DFT results

[MACE-MPA-0 (machine-learned potential)] SnGeSi4 [P3m1], uniaxial strain ∥ [1-100]: -0.75%: lowest zone-center optical phonon frequency (negative if imaginary) = 67.84 cm-1
[r2SCAN meta-GGA] ZnSiN2 [R-3m]: average electron effective mass = 0.42 mₑ